Calculated properties

| Crystal | Symmetry | Case | Method | Work function [eV] |
|---|---|---|---|---|
| Ti2GaN | Cmcm | (001) surface | DFT-r2SCAN | 3.69 |
| TaMo$_2$Te$_4$ (010) | P-1 | - | DFT-r2SCAN | 4.92 |
| YTaN$_2$ (0001) | P6$_3$/mmc | - | DFT-r2SCAN | 3.55 |
| PtTlPb (210) | P4/mbm | - | r²SCAN+rVV10 | 4.01 |